Relaxed structures from a DFT study of the aqueous cleavage of the Si-Ge bond of Si(GeH3)(OH)2-GeH3 (a cluster model of SiGe) by water; 3 further explicit waters

They can include metastable forms and fragments. Learned potentials proposed many of the starting structures.

The products' complex (2 Ge, 16 H, 6 O and 1 Si atoms, singlet), relaxed in B3LYP-D4 in a continuum of water:
25
pbc="F F F"
O 0.405 1.346 0.424
Si -0.238 0.128 1.312
O -1.752 0.437 1.847
Ge 1.18 -0.233 3.186
Ge 3.293 -0.391 -1.122
O -0.372 1.53 -2.158
O -3.655 0.808 -0.036
O -2.077 -0.615 -1.787
O -0.385 -1.231 0.348
H 0.135 1.446 -0.531
H -2.485 0.586 1.189
H 1.357 1.061 4.007
H 0.601 -1.316 4.12
H 2.575 -0.698 2.722
H 2.417 0.242 -2.216
H 3.633 0.658 -0.051
H 4.591 -0.928 -1.751
H -0.989 0.763 -2.198
H 0.39 1.266 -2.697
H -4.488 0.361 0.179
H -3.248 0.27 -0.755
H -1.516 -1.047 -1.104
H -2.34 -1.31 -2.409
H 0.433 -1.573 -0.05
H 2.533 -1.561 -0.47

An intermediate (2 Ge, 16 H, 6 O and 1 Si atoms, singlet), relaxed in B3LYP-D4 in a continuum of water:
25
pbc="F F F"
O 0.038 -1 -0.611
Si -0.898 -0.153 0.519
O -0.628 -0.478 2.146
Ge -2.95 -1.556 0.286
Ge -1.968 1.895 -0.161
O 2.681 -0.741 -1.233
O 2.976 -0.324 1.486
O 1.949 1.917 -1.425
O 0.736 0.981 0.777
H -0.399 -1.76 -1.024
H -1.226 -1.133 2.533
H -2.906 -2.983 0.915
H -3.372 -1.806 -1.193
H -4.207 -0.899 0.93
H -3.124 1.607 -1.15
H -2.609 2.588 1.066
H -1.042 2.938 -0.832
H 3.001 -1.415 -1.851
H 1.723 -0.937 -1.079
H 2.835 -1.132 2.002
H 3.08 -0.627 0.555
H 1.359 2.085 -2.176
H 2.337 1.028 -1.595
H 1.519 0.496 1.166
H 1.093 1.41 -0.051

An intermediate (2 Ge, 16 H, 6 O and 1 Si atoms, singlet), relaxed in B3LYP-D4 in a continuum of water:
25
pbc="F F F"
O 0.734 -0.126 1.641
Si -0.59 0.875 1.662
O -0.783 1.438 3.197
Ge -2.501 -0.257 0.786
Ge 0.472 -2.633 -0.994
O -0.279 2.253 0.832
O -0.562 1.794 -1.876
O 2.84 0.816 0.114
O 1.522 0.179 -2
H 3.641 0.282 0.235
H -0.816 0.793 3.92
H -2.722 -1.622 1.467
H -3.764 0.601 1.001
H -2.332 -0.491 -0.729
H -0.925 -3.325 -1.288
H 0.278 -2.569 0.596
H 1.346 -3.961 -0.984
H -0.352 2.201 -0.149
H 2.1 0.451 -1.194
H -1.395 1.303 -1.983
H 0.624 -1.016 1.243
H -0.603 2.523 -2.517
H 2.195 0.484 0.783
H 1.146 -0.793 -1.754
H 0.726 0.799 -2.009
